Relaxed structures from a DFT study of these cases:
- a Si dangling bond (backed by three Si) with B in place of the Si near the interface of HfO2 on Si(001)
- a Si dangling bond (backed by three Si) near the interface of HfO2 on Si(001)

They can include metastable forms and reference structures, such as a clean host or a free molecule. Learned potentials proposed many of the starting structures, and made any amorphous part.

A periodic cell (BH3Hf39O90Si103), relaxed in r2SCAN:
236
Lattice="10.8885 0 0 0 10.8885 0 -0.3885 -0.5417 31.6355" pbc="T T T"
O 1.342 9.367 0.14
O 1.129 4.115 0.322
Si 7.631 8.402 0.396
Si 0.163 10.488 0.396
Si 5.386 10.778 0.418
Si 2.385 3.078 0.556
Si 10.798 5.161 0.66
Si 2.398 8.235 0.675
Si 6.016 4.793 0.789
B 7.388 3.297 1.284
Si 1.228 1.319 1.687
Si 9.336 9.485 1.692
Si 6.666 1.48 1.75
Si 9.174 3.973 1.931
Si 4.002 4.123 1.89
Si 1.127 6.742 1.946
Si 6.677 6.785 1.861
Si 3.946 9.535 1.868
Si 8.027 0.022 3.071
Si 10.71 2.627 3.131
Si 2.562 0.032 3.173
Si 2.603 5.456 3.24
Si 5.287 8.133 3.204
Si 10.645 8.167 3.195
Si 5.258 2.705 3.255
Si 8.046 5.521 3.31
Si 9.363 1.317 4.534
Si 1.204 4.029 4.501
Si 1.169 9.539 4.517
Si 6.681 9.537 4.489
Si 3.917 1.326 4.6
Si 6.631 4.109 4.586
Si 3.914 6.822 4.606
Si 9.406 6.831 4.658
Si 5.312 -0.036 5.902
Si 10.706 -0.021 5.917
Si 2.552 2.713 5.92
Si 8.01 2.707 5.894
Si 10.778 5.409 5.915
Si 2.526 8.181 5.913
Si 7.999 8.197 5.929
Si 5.265 5.444 5.957
Si 1.185 1.347 7.266
Si 6.651 1.344 7.277
Si 3.905 4.07 7.308
Si 9.38 4.065 7.254
Si 1.213 6.785 7.301
Si 6.644 6.822 7.278
Si 3.923 9.514 7.261
Si 9.361 9.522 7.311
Si 2.562 -0.009 8.606
Si 5.283 2.699 8.647
Si 10.728 2.714 8.631
Si 8.023 5.444 8.598
Si 5.265 8.153 8.638
Si 7.998 -0.009 8.669
Si 2.562 5.432 8.684
Si 10.718 8.141 8.654
Si 3.894 1.335 10
Si 9.376 1.366 10.004
Si 1.185 4.056 10.03
Si 6.668 4.096 9.963
Si 3.945 6.79 10.031
Si 9.36 6.767 10.015
Si 1.222 9.514 9.977
Si 6.609 9.507 10.016
Si -0.122 0.003 11.33
Si 8.027 2.763 11.336
Si 5.232 -0.023 11.376
Si 2.549 2.687 11.389
Si 5.314 5.407 11.371
Si 10.725 5.42 11.4
Si 7.951 8.1 11.355
Si 2.569 8.162 11.359
Si 6.589 1.439 12.62
Si 9.361 9.505 12.58
Si 3.944 4.043 12.721
Si 1.247 6.78 12.72
Si 1.2 1.333 12.79
Si 9.37 4.069 12.791
Si 6.63 6.738 12.803
Si 3.888 9.495 12.785
Si 7.992 0.053 13.804
Si 10.693 8.156 13.954
Si 5.277 2.703 14.13
Si 2.651 5.422 14.093
Si 5.223 8.091 14.138
Si 2.547 -0.023 14.19
Si -0.122 2.734 14.167
Si 8.001 5.377 14.205
Si 6.687 9.6 15.148
Si 9.244 1.326 15.301
Si 9.475 6.772 15.411
Si 1.124 9.425 15.428
Si 1.317 4.099 15.517
Si 3.968 1.309 15.564
Si 6.6 4.028 15.608
Si 3.928 6.731 15.64
Si 8.115 8.346 16.43
Si 10.329 -0.283 16.555
Si 5.557 -0.014 16.749
Si 0.343 5.872 16.722
Si 1.988 7.626 16.66
Si 7.685 2.295 16.789
Si 2.916 2.966 16.894
Si 5.147 5.206 17.106
O 9.18 9.489 17.198
O 6.64 1.108 17.33
O 6.98 7.653 17.326
O 4.034 4.022 17.576
O 10.588 0.429 18.02
H 8.383 2.839 17.98
O 5.005 9.89 17.961
H 2.17 8.062 18.063
O -0.012 5.421 18.234
O 2.355 2.325 18.292
O 5.739 5.757 18.535
Hf 5.975 7.996 19.033
Hf 9.228 10.227 19.304
O 7.717 8.978 19.407
Hf 0.993 1.395 19.459
O 1.668 10.291 19.536
O 3.906 7.881 19.576
Hf 3.672 9.991 19.697
O 10.571 2.837 19.782
O 8.576 6.146 19.847
O 8.081 0.892 19.88
O 4.324 1.055 19.929
O 5.97 3.008 20.026
Hf 10.114 4.856 19.972
Hf 3.937 3.163 20.199
O 10.113 8.739 20.304
Hf 6.825 4.952 20.441
O 2.477 4.552 20.486
O 5.485 9.719 20.618
O 8.501 3.772 20.654
O 6.516 7.126 20.749
O 10.483 0.375 20.781
Hf 6.241 0.889 20.767
O 4.812 5.054 21.05
O 2.083 1.963 21.069
Hf 3.332 6.608 21.135
Hf 8.384 7.844 21.171
Hf 9.203 2.006 21.378
O 0.347 5.273 21.549
Hf 0.856 9.576 21.473
O 1.518 7.642 21.582
O 2.948 10.063 21.628
O 7.62 9.892 21.889
O 7.302 1.936 22.178
O 4.047 2.874 22.237
Hf 1.665 3.806 22.288
O 4.416 7.66 22.325
O 9.141 6.346 22.417
O 6.899 4.938 22.492
O 5.241 0.464 22.639
O -0.226 2.821 22.554
Hf 3.196 0.861 22.738
Hf 5.697 9.1 22.747
O 3.038 5.431 22.936
O 10.184 8.736 22.856
Hf 0.164 6.763 23.005
Hf 5.017 4.522 23.222
O 7.416 7.957 23.249
O 1.07 -0.25 23.256
O 9.212 0.767 23.402
O 2.041 2.251 23.682
Hf 8.618 9.749 23.719
Hf 7.836 6.004 24.015
Hf 0.205 1.476 24.081
Hf 6.774 1.476 24.086
O 0.871 5.042 24.067
O 5.995 3.241 24.409
O 1.644 7.722 24.354
O 6.654 10.34 24.432
O 3.299 -0.274 24.481
O 5.731 5.98 24.517
O 9.938 6.658 24.843
O 4.963 8.553 24.756
Hf 2.627 5.988 24.964
O 3.666 4.232 25.084
O 8.555 4.415 25.202
Hf 1.648 9.571 25.263
O 0.246 2.86 25.526
O 5.117 1.319 25.573
O 8.841 9.609 25.71
O 0.722 0.4 25.789
O 7.98 1.496 25.768
Hf 10.525 4.806 25.771
O 7.654 7.023 25.851
Hf 4.787 10.248 25.871
Hf 5.682 7.233 26.115
Hf 4.375 2.974 26.396
O 3.682 6.782 26.531
O 1.427 5.65 26.564
Hf 9.406 7.767 26.578
O 0.332 8.723 26.725
Hf 7.799 3.286 26.825
O 3.051 9.455 26.774
O 5.934 4.179 26.899
O 6.219 9.175 27.052
Hf 8.002 -0.132 27.313
Hf 0.476 1.827 27.348
O 2.485 2.698 27.321
O 9.779 3.371 27.341
O 9.901 5.989 27.51
O 4.476 0.306 27.905
O 9.812 0.491 27.863
O 7.084 1.713 28.027
O 6.123 6.711 28.142
Hf 2.357 6.649 28.16
O 8.886 8.895 28.224
O 1.433 0.21 28.543
O 4.681 2.933 28.698
O 7.852 4.32 28.703
Hf -0.083 9.723 28.692
O 3.7 5.307 28.831
Hf 3.107 9.906 28.787
Hf 5.871 4.846 28.887
Hf 10.075 4.609 29.014
O 1.632 8.445 28.989
O 0.518 2.961 29.092
O 6.911 -0.437 29.178
Hf 5.586 1.155 29.237
Hf 2.493 3.607 29.153
O 1.197 5.349 29.182
Hf 6.36 8.474 29.179
O 4.375 8.436 29.255
O 7.462 7.363 30.505
O 10.205 10.252 30.515
O 4.42 -0.012 30.629
O 2.741 2.442 30.745
O 5.664 4.458 30.817
O 9.746 5.096 30.908
H 2.666 7.016 31.156
O 6.105 9.07 31.596

A periodic cell (BH3Hf39O90Si103), relaxed in HSE06:
236
Lattice="10.8885 0 0 0 10.8885 0 -0.3885 -0.5417 31.6355" pbc="T T T"
O 6.52 9.641 0.017
O 1.36 9.382 0.166
O 1.129 4.116 0.363
Si 7.639 8.423 0.425
Si 0.176 10.494 0.409
Si 5.42 10.81 0.462
Si 2.386 3.084 0.586
Si 10.801 5.167 0.678
Si 2.412 8.253 0.708
Si 6.021 4.804 0.812
B 7.395 3.314 1.329
Si 1.229 1.326 1.71
Si 9.35 9.497 1.714
Si 6.68 1.494 1.805
Si 4.009 4.127 1.912
Si 6.683 6.798 1.881
Si 3.96 9.557 1.891
Si 9.186 3.992 1.962
Si 1.132 6.752 1.962
Si 8.043 0.031 3.101
Si 2.566 0.043 3.194
Si 10.715 2.635 3.153
Si 5.292 8.143 3.222
Si 10.651 8.174 3.213
Si 5.26 2.714 3.284
Si 2.609 5.465 3.254
Si 8.049 5.534 3.329
Si 1.211 4.037 4.514
Si 1.174 9.546 4.532
Si 6.689 9.543 4.505
Si 3.918 1.335 4.621
Si 9.372 1.326 4.557
Si 6.634 4.12 4.601
Si 3.917 6.832 4.62
Si 9.41 6.841 4.676
Si 5.315 -0.032 5.913
Si 10.713 -0.016 5.932
Si 2.553 2.72 5.935
Si 8.012 2.715 5.904
Si 10.781 5.415 5.925
Si 2.528 8.187 5.924
Si 8.001 8.205 5.943
Si 5.266 5.452 5.968
Si 1.188 1.353 7.277
Si 6.652 1.35 7.283
Si 3.907 4.077 7.316
Si 9.382 4.071 7.26
Si 1.215 6.79 7.308
Si 6.645 6.828 7.287
Si 3.926 9.518 7.268
Si 9.364 9.528 7.321
Si 2.564 -0.007 8.609
Si 5.283 2.702 8.65
Si 10.726 2.718 8.634
Si 8.024 5.447 8.6
Si 5.265 8.156 8.642
Si 7.998 -0.004 8.673
Si 2.562 5.436 8.688
Si 10.718 8.143 8.658
Si 3.894 1.336 9.999
Si 9.375 1.37 10.004
Si 1.183 4.059 10.029
Si 6.668 4.099 9.962
Si 3.944 6.793 10.032
Si 9.36 6.769 10.015
Si 1.222 9.517 9.976
Si 6.608 9.511 10.015
Si -0.125 0.004 11.325
Si 8.025 2.765 11.331
Si 7.947 8.1 11.347
Si 5.229 -0.022 11.372
Si 2.545 2.686 11.381
Si 5.312 5.408 11.365
Si 10.722 5.42 11.396
Si 2.567 8.164 11.354
Si 6.587 1.44 12.61
Si 9.357 9.503 12.569
Si 3.94 4.04 12.707
Si 1.245 6.78 12.71
Si 1.197 1.332 12.78
Si 9.367 4.069 12.784
Si 6.628 6.739 12.792
Si 3.884 9.496 12.777
Si 7.987 0.05 13.79
Si 10.688 8.154 13.939
Si 5.271 2.702 14.113
Si 2.646 5.417 14.075
Si 5.218 8.088 14.124
Si 2.541 -0.025 14.178
Si -0.126 2.731 14.153
Si 7.996 5.378 14.19
Si 6.679 9.598 15.134
Si 9.241 1.32 15.282
Si 9.469 6.774 15.394
Si 1.116 9.42 15.409
Si 3.963 1.309 15.543
Si 1.312 4.097 15.497
Si 6.592 4.029 15.585
Si 3.922 6.721 15.614
Si 8.109 8.348 16.415
Si 10.321 10.598 16.543
Si 1.982 7.614 16.629
Si 5.547 -0.012 16.731
Si 0.333 5.866 16.7
Si 7.677 2.292 16.754
Si 2.91 2.964 16.872
Si 5.139 5.203 17.086
O 9.173 9.488 17.186
O 6.633 1.111 17.294
O 6.977 7.668 17.318
O 4.026 4.021 17.543
H 8.374 2.829 17.947
O 10.586 0.415 18.008
H 2.18 8.045 18.03
O 4.997 9.905 17.952
O -0.029 5.415 18.208
O 2.345 2.317 18.262
O 5.73 5.755 18.512
Hf 5.974 7.994 19.026
Hf 9.226 10.22 19.294
Hf 0.995 1.391 19.443
O 7.72 8.967 19.41
O 1.671 10.293 19.53
O 3.905 7.887 19.571
Hf 3.675 9.993 19.697
O 10.571 2.829 19.775
O 8.078 0.877 19.884
O 4.324 1.056 19.945
O 8.579 6.137 19.857
O 5.965 3.003 20.044
Hf 10.114 4.847 19.954
Hf 3.937 3.163 20.216
O 10.106 8.742 20.304
Hf 6.826 4.946 20.448
O 2.48 4.557 20.491
O 8.503 3.765 20.64
O 5.485 9.72 20.614
O 6.516 7.113 20.732
O 10.485 0.372 20.764
Hf 6.24 0.884 20.775
O 2.085 1.973 21.053
O 4.811 5.051 21.053
Hf 3.332 6.608 21.133
Hf 8.378 7.836 21.166
Hf 9.205 2.001 21.366
O 0.337 5.267 21.541
Hf 0.85 9.572 21.465
O 1.512 7.638 21.579
O 2.938 10.065 21.621
O 7.608 9.88 21.897
O 7.311 1.921 22.185
O 4.037 2.877 22.244
Hf 1.656 3.805 22.283
O 4.416 7.66 22.318
O 9.136 6.349 22.424
O -0.228 2.811 22.547
O 6.896 4.933 22.495
O 5.236 0.462 22.641
Hf 3.188 0.857 22.731
Hf 5.694 9.096 22.751
O 3.036 5.434 22.935
O 10.181 8.732 22.853
Hf 0.156 6.759 23.001
Hf 5.013 4.524 23.225
O 7.411 7.951 23.246
O 1.073 -0.255 23.253
O 9.223 0.749 23.399
O 2.032 2.245 23.667
Hf 8.611 9.741 23.716
Hf 7.834 5.999 24.02
Hf 0.203 1.47 24.075
Hf 6.76 1.473 24.09
O 0.868 5.041 24.063
O 5.975 3.233 24.41
O 1.634 7.715 24.353
O 6.649 10.338 24.43
O 3.302 -0.281 24.476
O 5.736 5.973 24.522
O 9.932 6.644 24.843
O 4.969 8.544 24.759
Hf 2.617 5.983 24.958
O 3.665 4.235 25.083
O 8.551 4.408 25.211
Hf 1.646 9.57 25.25
O 0.24 2.849 25.526
O 5.112 1.313 25.584
O 8.834 9.595 25.707
O 0.727 0.398 25.781
O 7.967 1.49 25.767
Hf 10.518 4.795 25.77
O 7.652 7.016 25.856
Hf 4.791 10.24 25.865
Hf 5.681 7.223 26.124
Hf 4.373 2.975 26.393
O 3.673 6.773 26.528
O 1.422 5.638 26.557
Hf 9.41 7.759 26.574
O 0.326 8.726 26.717
Hf 7.801 3.277 26.84
O 3.053 9.447 26.759
O 5.933 4.161 26.915
O 6.211 9.157 27.052
Hf 8.011 -0.139 27.311
Hf 0.482 1.818 27.344
O 2.491 2.689 27.328
O 9.784 3.368 27.343
O 9.905 5.979 27.51
O 4.482 0.284 27.909
O 9.822 0.479 27.86
O 7.106 1.701 28.037
Hf 2.344 6.618 28.149
O 6.108 6.7 28.157
O 8.897 8.889 28.219
O 1.436 0.194 28.539
O 4.686 2.916 28.712
O 7.85 4.312 28.708
Hf -0.082 9.715 28.694
O 3.694 5.285 28.828
Hf 3.103 9.885 28.753
Hf 5.864 4.829 28.904
Hf 10.076 4.598 29.019
O 1.638 8.421 28.966
O 0.519 2.948 29.087
O 6.925 -0.451 29.164
Hf 5.596 1.135 29.233
Hf 2.491 3.588 29.166
O 1.197 5.325 29.182
Hf 6.366 8.469 29.183
O 4.393 8.472 29.295
O 7.456 7.387 30.534
O 10.226 10.242 30.525
O 4.489 0.042 30.678
O 2.726 2.449 30.772
O 5.669 4.454 30.838
O 9.761 5.078 30.915
H 2.68 7.033 31.191

A periodic cell (BH3Hf39O90Si103, charge -1, net moment 1 μB), relaxed in HSE06:
236
Lattice="10.8885 0 0 0 10.8885 0 -0.3885 -0.5417 31.6355" pbc="T T T"
O 1.309 9.341 0.184
O 1.141 4.106 0.323
Si 7.603 8.362 0.407
Si 0.15 10.481 0.422
Si 5.378 10.746 0.446
Si 2.39 3.071 0.574
Si 10.786 5.12 0.685
Si 2.365 8.213 0.72
Si 6.02 4.754 0.765
B 7.366 3.236 1.053
Si 1.212 1.311 1.702
Si 6.623 1.492 1.726
Si 9.301 9.478 1.694
Si 9.108 3.929 1.836
Si 4.006 4.102 1.904
Si 6.664 6.739 1.878
Si 3.921 9.513 1.889
Si 1.097 6.71 1.972
Si 7.976 0.023 3.054
Si 10.654 2.625 3.098
Si 2.535 0.013 3.186
Si 5.22 2.634 3.249
Si 2.59 5.427 3.246
Si 5.27 8.101 3.206
Si 10.607 8.145 3.197
Si 8.055 5.463 3.281
Si 9.334 1.3 4.516
Si 1.162 4.008 4.485
Si 6.611 4.061 4.54
Si 1.138 9.514 4.511
Si 6.651 9.525 4.479
Si 3.868 1.317 4.616
Si 3.894 6.797 4.609
Si 9.363 6.803 4.649
Si 5.277 -0.052 5.894
Si 10.676 -0.038 5.903
Si 2.499 2.695 5.921
Si 7.984 2.687 5.878
Si 5.256 5.405 5.929
Si 10.75 5.396 5.903
Si 2.502 8.16 5.905
Si 7.967 8.182 5.916
Si 9.354 4.046 7.238
Si 1.146 1.329 7.264
Si 6.626 1.325 7.262
Si 3.878 4.051 7.286
Si 1.188 6.766 7.289
Si 6.616 6.797 7.259
Si 3.897 9.495 7.252
Si 9.331 9.504 7.296
Si 2.535 -0.026 8.592
Si 5.256 2.681 8.627
Si 10.694 2.698 8.623
Si 8 5.427 8.58
Si 5.239 8.13 8.621
Si 10.693 8.125 8.637
Si 7.972 -0.026 8.655
Si 2.543 5.414 8.668
Si 6.642 4.08 9.943
Si 3.871 1.317 9.982
Si 9.347 1.35 9.993
Si 1.162 4.039 10.011
Si 9.337 6.75 9.997
Si 3.921 6.773 10.018
Si 1.197 9.499 9.961
Si 6.584 9.487 9.996
Si 10.743 -0.012 11.314
Si 8.001 2.751 11.318
Si 2.547 8.149 11.341
Si 7.929 8.084 11.333
Si 5.211 -0.039 11.356
Si 2.527 2.67 11.367
Si 5.293 5.392 11.352
Si 10.705 5.406 11.38
Si 6.57 1.424 12.601
Si 9.338 9.488 12.561
Si 3.922 4.025 12.695
Si 1.226 6.768 12.699
Si 1.18 1.318 12.769
Si 9.349 4.056 12.771
Si 6.612 6.725 12.781
Si 3.867 9.482 12.766
Si 7.974 0.039 13.785
Si 10.674 8.143 13.934
Si -0.14 2.722 14.143
Si 5.258 2.692 14.104
Si 2.631 5.408 14.063
Si 5.207 8.079 14.116
Si 2.528 -0.036 14.17
Si 7.984 5.37 14.182
Si 6.669 9.588 15.133
Si 9.233 1.31 15.278
Si 9.457 6.766 15.393
Si 1.103 9.412 15.406
Si 3.953 1.3 15.535
Si 1.3 4.09 15.488
Si 6.578 4.024 15.577
Si 3.91 6.711 15.604
Si 8.106 8.347 16.419
Si 1.973 7.606 16.625
Si 10.317 10.595 16.55
Si 5.54 -0.015 16.729
Si 7.669 2.291 16.745
Si 0.324 5.857 16.699
Si 2.901 2.958 16.86
Si 5.129 5.201 17.085
O 9.168 9.486 17.191
O 6.624 1.112 17.288
O 6.977 7.668 17.325
O 4.017 4.014 17.531
H 8.364 2.831 17.939
O 10.589 0.409 18.015
H 2.183 8.034 18.026
O 4.998 9.908 17.957
O 2.324 2.305 18.238
O -0.032 5.412 18.21
O 5.716 5.757 18.51
Hf 5.98 7.999 19.035
Hf 9.231 10.228 19.311
O 7.728 8.971 19.415
Hf 1.005 1.4 19.455
O 1.686 10.305 19.544
O 3.916 7.905 19.585
Hf 3.693 10.014 19.715
O 10.579 2.838 19.783
O 8.089 0.891 19.896
O 4.343 1.076 19.948
O 8.592 6.141 19.871
Hf 10.129 4.856 19.972
O 5.985 3.017 20.068
Hf 3.956 3.182 20.249
O 10.114 8.754 20.326
O 2.501 4.578 20.502
Hf 6.845 4.954 20.474
O 5.505 9.739 20.626
O 8.522 3.775 20.668
O 6.527 7.115 20.733
O 10.497 0.382 20.774
Hf 6.255 0.9 20.796
O 2.102 1.995 21.056
O 4.831 5.067 21.075
Hf 3.355 6.632 21.158
Hf 8.383 7.851 21.184
Hf 9.224 2.007 21.39
Hf 0.868 9.591 21.486
O 0.356 5.287 21.552
O 1.535 7.658 21.59
O 2.958 10.081 21.634
O 7.638 9.892 21.9
O 7.333 1.927 22.211
O 4.046 2.899 22.263
Hf 1.676 3.829 22.302
O 4.442 7.684 22.339
O 9.16 6.375 22.439
O 6.919 4.948 22.516
O -0.209 2.831 22.558
O 5.247 0.478 22.654
Hf 3.197 0.869 22.76
Hf 5.715 9.129 22.782
O 10.22 8.759 22.879
O 3.053 5.458 22.951
Hf 0.182 6.782 23.019
O 1.108 -0.208 23.252
Hf 5.028 4.552 23.251
O 7.432 7.969 23.251
O 9.255 0.768 23.412
O 2.051 2.277 23.682
Hf 8.637 9.761 23.735
Hf 7.867 6.016 24.045
Hf 0.225 1.499 24.099
Hf 6.787 1.492 24.127
O 0.889 5.064 24.079
O 5.962 3.239 24.416
O 1.661 7.747 24.362
O 6.693 10.359 24.423
O 3.327 -0.245 24.503
O 5.772 5.998 24.539
O 4.998 8.593 24.781
O 9.96 6.667 24.859
Hf 2.636 6.016 24.987
O 3.695 4.275 25.11
O 8.578 4.43 25.244
Hf 1.675 9.593 25.29
O 0.276 2.879 25.547
O 5.154 1.326 25.634
O 8.86 9.624 25.724
O 0.751 0.424 25.793
O 7.993 1.515 25.792
Hf 10.553 4.827 25.8
O 7.687 7.059 25.855
Hf 4.79 10.268 25.929
Hf 5.717 7.26 26.135
Hf 4.421 3.008 26.417
O 3.703 6.836 26.52
O 1.454 5.693 26.584
Hf 9.444 7.788 26.595
O 0.359 8.749 26.726
O 3.061 9.512 26.801
Hf 7.85 3.287 26.893
O 5.99 4.168 26.924
O 6.232 9.184 27.077
O 2.543 2.712 27.348
Hf 8.041 -0.137 27.357
Hf 0.521 1.846 27.371
O 9.834 3.406 27.369
O 9.931 6.012 27.53
O 9.852 0.518 27.873
O 4.532 0.298 27.977
O 7.147 1.695 28.081
O 6.156 6.722 28.145
Hf 2.433 6.694 28.187
O 8.944 8.926 28.229
O 1.465 0.236 28.557
O 4.755 2.927 28.749
O 7.887 4.321 28.742
Hf -0.045 9.746 28.717
O 3.748 5.289 28.758
Hf 5.912 4.861 28.927
Hf 3.137 9.949 28.853
Hf 10.149 4.644 29.046
O 1.644 8.482 29.007
O 0.575 2.993 29.095
O 6.938 -0.467 29.209
Hf 2.549 3.622 29.18
O 1.267 5.378 29.198
O 4.313 8.358 29.191
Hf 6.313 8.466 29.221
Hf 5.664 1.159 29.314
O 7.449 7.353 30.507
O 10.236 10.263 30.533
O 4.408 -0.088 30.62
O 2.757 2.437 30.765
O 5.548 4.662 30.836
O 9.8 5.12 30.919
H 2.634 7.005 31.196
O 6.048 9 31.579

A periodic cell (BH3Hf39O90Si103, charge -2), relaxed in HSE06:
236
Lattice="10.8885 0 0 0 10.8885 0 -0.3885 -0.5417 31.6355" pbc="T T T"
O 1.233 9.264 0.187
O 1.103 4.062 0.308
Si 7.556 8.3 0.403
Si 0.113 10.441 0.424
Si 5.345 10.7 0.475
Si 2.361 3.039 0.562
B 7.261 3.063 0.634
Si 5.98 4.655 0.676
Si 10.729 5.054 0.682
Si 2.304 8.147 0.715
Si 8.956 3.804 1.627
Si 1.181 1.268 1.686
Si 6.569 1.486 1.681
Si 9.248 9.442 1.679
Si 6.612 6.648 1.846
Si 3.977 4.061 1.89
Si 3.867 9.448 1.875
Si 1.045 6.644 1.974
Si 7.916 0.003 3.02
Si 10.555 2.592 3.001
Si 2.494 -0.037 3.173
Si 5.168 2.57 3.229
Si 2.551 5.373 3.235
Si 8.029 5.351 3.186
Si 5.234 8.035 3.175
Si 10.558 8.101 3.177
Si 1.087 3.954 4.43
Si 6.603 9.483 4.44
Si 9.294 1.263 4.476
Si 6.573 4.004 4.495
Si 1.093 9.468 4.492
Si 3.816 1.274 4.604
Si 3.856 6.75 4.589
Si 9.302 6.723 4.586
Si 7.948 2.645 5.847
Si 5.237 -0.095 5.87
Si 10.636 -0.072 5.873
Si 2.432 2.653 5.884
Si 5.227 5.357 5.894
Si 10.706 5.354 5.866
Si 2.466 8.12 5.883
Si 7.925 8.126 5.864
Si 1.101 1.291 7.245
Si 6.591 1.284 7.234
Si 3.834 4.008 7.245
Si 9.316 4.007 7.21
Si 6.579 6.757 7.229
Si 3.86 9.457 7.231
Si 1.148 6.723 7.258
Si 9.29 9.456 7.252
Si 2.502 -0.057 8.57
Si 7.941 -0.066 8.624
Si 5.22 2.646 8.595
Si 10.657 2.666 8.603
Si 2.512 5.379 8.637
Si 7.968 5.395 8.554
Si 5.208 8.093 8.597
Si 10.66 8.091 8.606
Si 6.607 4.049 9.915
Si 1.164 9.467 9.937
Si 3.843 1.286 9.96
Si 9.313 1.314 9.97
Si 1.133 4.008 9.988
Si 3.889 6.739 9.993
Si 9.307 6.72 9.972
Si 6.555 9.454 9.973
Si 5.189 -0.065 11.336
Si 10.717 -0.039 11.294
Si 2.503 2.644 11.346
Si 7.972 2.724 11.293
Si 5.267 5.366 11.332
Si 2.522 8.124 11.318
Si 7.907 8.059 11.313
Si 10.681 5.382 11.358
Si 9.316 9.464 12.548
Si 6.55 1.4 12.585
Si 1.158 1.294 12.75
Si 3.898 4.001 12.677
Si 9.324 4.033 12.748
Si 1.202 6.747 12.68
Si 3.846 9.458 12.746
Si 6.59 6.703 12.761
Si 7.959 0.021 13.776
Si 10.658 8.127 13.924
Si 2.611 5.392 14.042
Si -0.158 2.705 14.122
Si 5.243 2.676 14.086
Si 5.192 8.064 14.1
Si 2.513 -0.054 14.153
Si 7.968 5.356 14.166
Si 6.657 9.571 15.129
Si 9.224 1.294 15.269
Si 9.442 6.752 15.386
Si 1.088 9.399 15.398
Si 3.942 1.284 15.517
Si 1.282 4.077 15.467
Si 6.56 4.014 15.564
Si 3.894 6.694 15.583
Si 8.104 8.344 16.421
Si 1.964 7.593 16.613
Si 10.313 10.59 16.557
Si 5.533 -0.021 16.723
Si 7.661 2.286 16.728
Si 0.314 5.844 16.691
Si 2.887 2.946 16.832
Si 5.11 5.196 17.079
O 9.166 9.481 17.192
O 6.618 1.107 17.273
O 6.981 7.667 17.335
O 3.998 4.003 17.506
H 8.36 2.828 17.919
O 10.593 0.4 18.022
H 2.189 8.012 18.015
O 4.999 9.912 17.959
O 2.285 2.279 18.185
O -0.034 5.407 18.205
O 5.688 5.764 18.5
Hf 5.987 8.011 19.044
Hf 9.241 10.241 19.33
O 7.739 8.982 19.419
Hf 1.022 1.416 19.468
O 3.932 7.933 19.607
O 1.708 10.323 19.562
Hf 3.719 10.046 19.739
O 10.594 2.853 19.791
O 8.109 0.914 19.905
O 4.374 1.108 19.949
O 8.61 6.152 19.887
Hf 10.149 4.872 19.988
O 6.017 3.043 20.094
Hf 3.99 3.211 20.299
O 10.127 8.772 20.35
O 2.534 4.611 20.519
Hf 6.874 4.97 20.509
O 5.531 9.766 20.639
O 8.552 3.794 20.699
O 6.542 7.123 20.732
O 10.515 0.398 20.787
Hf 6.282 0.92 20.819
O 2.132 2.034 21.052
O 4.861 5.091 21.109
Hf 3.39 6.665 21.192
Hf 8.39 7.876 21.203
Hf 9.251 2.022 21.414
Hf 0.893 9.62 21.509
O 0.378 5.319 21.561
O 1.568 7.687 21.605
O 2.986 10.113 21.654
O 7.679 9.915 21.903
O 7.364 1.94 22.234
O 4.076 2.924 22.294
Hf 1.697 3.866 22.319
O 4.476 7.722 22.37
O 6.954 4.983 22.541
O 9.189 6.417 22.457
O -0.182 2.861 22.568
O 5.268 0.501 22.669
Hf 3.219 0.893 22.798
Hf 5.741 9.178 22.826
O 10.27 8.799 22.907
O 3.079 5.484 22.976
Hf 0.214 6.818 23.04
O 1.151 -0.157 23.259
Hf 5.06 4.588 23.292
O 7.458 8.003 23.262
O 9.293 0.801 23.432
O 2.074 2.322 23.693
Hf 8.672 9.795 23.758
Hf 0.256 1.539 24.128
O 0.914 5.097 24.092
Hf 7.905 6.051 24.075
Hf 6.834 1.529 24.168
O 6.005 3.275 24.422
O 1.698 7.783 24.374
O 6.752 10.401 24.418
O 3.366 -0.187 24.538
O 5.809 6.045 24.559
O 5.037 8.671 24.817
O 9.993 6.706 24.873
Hf 2.666 6.048 25.02
O 3.746 4.317 25.155
O 8.614 4.47 25.274
Hf 1.716 9.629 25.319
O 0.312 2.92 25.569
O 5.202 1.374 25.681
O 8.896 9.67 25.744
O 0.79 0.464 25.808
O 8.027 1.556 25.828
Hf -0.297 4.871 25.827
O 7.724 7.112 25.866
Hf 4.806 10.331 26.018
Hf 5.753 7.317 26.151
Hf 4.467 3.047 26.485
O 3.73 6.919 26.515
O 1.491 5.739 26.608
Hf 9.482 7.838 26.615
O 0.4 8.788 26.732
O 3.078 9.59 26.834
Hf 7.899 3.326 26.946
O 6.046 4.2 26.952
O 6.271 9.23 27.106
Hf 8.08 -0.104 27.414
Hf 0.562 1.889 27.401
O 2.589 2.745 27.379
O 9.885 3.462 27.396
O 9.973 6.066 27.546
O 9.897 0.565 27.889
O 4.61 0.33 28.066
O 7.229 1.731 28.148
O 6.176 6.769 28.145
Hf 2.517 6.776 28.224
O 8.998 8.97 28.244
O 1.503 0.295 28.584
O 3.803 5.306 28.686
Hf 0.01 9.782 28.735
O 4.822 2.95 28.786
O 7.934 4.387 28.763
Hf 3.193 10.051 28.918
Hf 5.961 4.911 28.962
O 1.671 8.547 29.037
O 0.631 3.055 29.105
Hf 10.223 4.708 29.066
O 4.276 8.345 29.146
Hf 2.608 3.666 29.204
O 1.339 5.441 29.227
O 6.981 -0.451 29.262
Hf 6.283 8.501 29.25
Hf 5.821 1.253 29.483
O 7.414 7.327 30.489
O 10.246 10.275 30.536
O 4.402 -0.119 30.646
O 2.757 2.434 30.764
O 5.416 4.803 30.834
O 9.828 5.163 30.923
H 2.585 6.956 31.187
O 5.999 8.941 31.572
